At the r2SCAN level, CoPd2Ni5Si8 (space group Pm, monoclinic) shows an average DOS within approximately ±0.4 eV of the Fermi level of 0.267 states/eV per atom.

According to LDA, selenium substituting for carbon (site 3 of 3) in Zr4MoC5 (space group R-3m, rhombohedral) (6.67% Se doping) has an average DOS within approximately ±0.4 eV of the Fermi level of 0.177 states/eV per atom.

According to rev-vdW-DF2, Si6Ge3CSn2 (space group Cm, monoclinic) (remark: doubtful) has an average DOS within approximately ±0.4 eV of the Fermi level of 0.117 states/eV per atom.

According to LDA, CoNi2Si6 (space group Fmmm, orthorhombic) has an average DOS within approximately ±0.4 eV of the Fermi level of 0.165 states/eV per atom.